First-principles data

| Compound | Case | Theory | Remark | Result |
|---|---|---|---|---|
| clean monoclinic ZrO2(-111) slab | Cl atom (bonded to 2 Zr of the surface) of the adsorbed product of the step MoO2Cl2 → MoO2Cl* + Cl*, coverage 0.75 × 10¹⁴ cm⁻² | HSE06 ΔSCF on r2SCAN+rVV10 geometries | its lab check passed, but had no case like this; the product may have lower forms | core-level Cl 2p3/2 binding energy (from the vacuum level of the adsorbate-free surface, calibrated to one measured line) 203.25 eV |
| InGaZnO4 with an amorphous structure | O atom (bonded to 3 In and 1 Zn; 2.76 Å from the defect) at an O vacancy holding two H (charge 0; as two H on metals; the missing O was bonded to 3 In and 1 Zn; nearest metals In at 2.1 Å, In at 2.3 Å, Zn at 2.3 Å, In at 2.4 Å and Zn at 2.9 Å) | r²SCAN | not checked against measurements; a learned potential made the glass; includes a lasting rearrangement of the glass; with the core hole its sign may differ | initial-state O 1s binding-energy shift (relative to its element's mean in the defect-free film) 0.19 eV; initial-state O 1s binding-energy shift (relative to the same atom without the defect) 0.32 eV |
| gas-phase dissociative electron attachment e⁻ + MoO2Cl2(NHMe2) → MoOCl2(NHMe2)⁻ + O | - | ωB97M-V//ωB97X-D3(BJ) | not checked against measurements; far from the other functionals | thermochemical threshold energy at 0 K 4.09 eV |
| regular Ga-O bond near the a-Al2O3/a-InGaZnO4 interface | 2.3 Å into the amorphous InGaZnO4 from interface 1, total charge 0, reaction: among the atoms of Ga-O + H2, a step that breaks Ga-O, In-O, In-O, In-O, Zn-O, Zn-O, Zn-O, O-Al and H-H and forms In-O, In-O, Zn-O, Zn-H, Zn-O, O-H and O-Al | r2SCAN+rVV10 | one path at one site in one model; may include a change elsewhere in the stack; not checked against measurements | reaction energy (final less initial state) 0.70 eV |
| 4H-SiC | point defect H_C, site 2a, first shell 4 × Si at 1.89 Å on average, in the dopant's best-case growth limit, with H at -0.71 eV and C at -0.59 eV versus their elemental reference phases | r2SCAN with HSE06 band edges | not checked against measurements | formation energy with Fermi level at valence band top (charge +2) 2.17 eV; formation energy with Fermi level at valence band top (charge +1) 3.00 eV; formation energy with Fermi level at valence band top (charge 0) 5.02 eV; formation energy with Fermi level at valence band top (charge -1) 7.75 eV; formation energy with Fermi level at valence band top (charge -2) 11.07 eV; formation energy with Fermi level in mid gap 4.56 eV |
| gas-phase reaction GaH2(SH) → GaH2 + SH | - | ωB97M(2)//PBE0-D3(BJ) | not checked against measurements | bond dissociation enthalpy at 298 K 372.6 kJ/mol |
| amorphous oxide with a metal composition of In:Ga:Zn = 1:3:2 | O atom (bonded to 1 In, 1 Ga and 1 Zn; 2.56 Å from the defect) at an O vacancy holding one H (charge +1; as H on metal; the missing O was bonded to 1 Ga and 3 Zn; nearest metals Ga at 1.7 Å, Zn at 2.1 Å, Zn at 2.1 Å, Zn at 2.3 Å and Ga at 3.0 Å) | LAK on r2SCAN geometries | such values missed their lab check; a learned potential made the glass | quadrupole coupling C_Q of ¹⁷O 1.77 MHz |
| reaction Ru(CH3)Cp(CO)2(g) + CH3OH(g) → Ru(s) + CpH(g) + HCHO(g) + 2 CO(g) + CH4(g) | - | r2SCAN+rVV10//rev-vdW-DF2 | this method missed its lab check, putting depositions too far uphill | electronic reaction energy 2.43 eV; reaction free energy with each gas at 1 bar (200 °C) 0.14 eV; reaction free energy with each gas at 1 bar (300 °C) -0.27 eV; reaction free energy with each gas at 1 bar (400 °C) -0.68 eV |